## BaBi2Ta2O9 [I4/mmm]
r2SCAN meta-GGA results
E_form: -2.59 eV per atom